Calculated properties

| crystal | space group | case | theory | remark | electron affinity [eV] |
|---|---|---|---|---|---|
| CuAuRb2Te2 | - | (100)-cut slab, film thickness ~8 Å, plane indexed on the ordered lattice, Tl replacing the outermost Rb atoms | PBEsol+SOC | - | 4.57 |
| PtSc6Se5 | C2/m | (010) facet, 11.5-Å-thick slab | r2SCAN | - | 2.95 |
| bismuth oxyselenide | C2/c | (001) facet, 11.5-Å-thick slab | HISS | - | 4.04 |
| HgTl2Br4 | C2/m | (001) facet, 7.4-Å-thick slab | LDA | - | 3.44 |
| HfSeHBr | - | neutral vacant Se site (Va_Se) in a sheet, 36-atom supercell | r2SCAN | doubtful | 4.10 |
| ReCoSr2O6 | P2_1/c | (010) facet, 5.5-Å-thick slab | HISS | not the ground state; doubtful | 2.85 |
| gallium tantalate | Pnc2 | (010) facet, 11.6-Å-thick slab | HSE06 | - | 4.15 |
| BaMgPF | P4/nmm | (100) surface, 8.6 Å film | HISS+SOC | - | 2.04 |
| CuSnBaSe3 | P2_1/m | (010) facet, 8.3-Å-thick slab | HSE06 | doubtful: this k-mesh is coarse for a metal | 3.27 |
| Bi2Sb2S3Se3 | - | neutral vacant Se site (Va_Se) (next to 3 Bi and 2 Sb) in a sheet, 30-atom supercell | PBEsol | doubtful: it relaxed to a cell whose proportions differ from the given one's by over 8% | 4.57 |
| HgZn3Se4 | P3m1 | (11-20) surface, 6.1 Å film | HSE06 | - | 3.69 |
| HgAsP | R3m | (11-20) facet, 8.7-Å-thick slab | HSE06 | - | 4.41 |